DFT results

PBEsol+DMFT gives CrWN2 (Cm) (-2.25% biaxial strain in the (001) plane, other dimensions held) a calculated band gap E$_g$ of 0.00 eV.

DFT-PBEsol predicts that Er3PbB (Pm-3m) has an average volume per atom of 24.4 Å^3/atom.

DFT-PBEsol predicts that Mg$_4$S$_3$Te$_3$Zn$_2$ (P3m1) (under 3 GPa pressure) has an average volume per atom of 24.7 Å^3/atom.

HSE12s gives SiSb4Te7 (P-3m1) (+2.4% biaxial strain in the (0001) plane) a calculated direct band gap of 0.376 eV.